Calculated properties

1. the gas-phase protolysis TaI5 + (CH3)2NNH2 → Ta(CH3N(CH3)NH)I4 + HI: PW6B95-D3(BJ)//ωB97X-D3(BJ) (remark: the same calculation in ωB97M-V missed its lab check on transition metals' reaction enthalpies) 298 K reaction enthalpy -35.0 kJ mol⁻¹